Computed values

* TiZrW2N4 (P3m1, No. 156): PET-OMAD-S (machine-learned potential) mean atomic volume 10.2 Å³ per atom
* CuHg2AlSe4 (I-42m): TM formation enthalpy -0.32 eV per atom
* 2H-SnS2, biaxially strained by +0.8% in the (10-10) plane: CHGNet 0.3.0+D3(BJ) (machine-learned potential) lowest optical phonon frequency at Γ (imaginary shown as negative) 145.8 cm⁻¹
* TiScB4 (P6/mmm, No. 191), periodic 1/1 multilayer: TM N(E) within ~0.4 eV of E_F 0.243 states/eV per atom
* Nb2MgO6 (Amm2, No. 38): DFT-PBEsol (remark: doubtful) directional harmonic mean hole mass ⟨1/m_h*⟩⁻¹ 2.557 m₀
* InPt2Ti (Fm-3m, No. 225), lattice fixed to that of TiNi2In: DFT-PBEsol lowest optical phonon frequency at Γ (imaginary shown as negative) 101.4 cm⁻¹
* ClF5 (Cmc2_1, No. 36): rVV10 (remark: without LO-TO splitting) top zone-centre optical mode 678 cm⁻¹
* Ni4PtAl5 (P4/mmm): hybrid DFT (HSE06) lowest optical phonon frequency at Γ (imaginary shown as negative) 69.36 cm⁻¹